Calculations on one N atom replacing one O atom in a-InGaZnO₄ at a reduced density of 4.75 g/cm³ (q = -1, nitride configuration, d(N–Ga) = 1.85 Å, d(N–In) = 2.08, 2.25, 2.30 Å) with r2SCAN meta-GGA (remark: a learned potential made the glass) yield a highest harmonic wavenumber of the defect with the host atoms frozen of 794 1/cm and a Bader charge on that N atom of -1.53 e.